First-principles data

crystal	system	functional	sum of C atomic spin populations [electrons]	sum of Rh atomic spin populations [electrons]	sum of Si atomic spin populations [electrons]
zinc-blende silicon carbide	Rh_Si center, 3C polytype, charge 0, spin 1/2, about C3v symmetry	DD-PBE0 on HSE06 geometries	0.42	0.29	0.29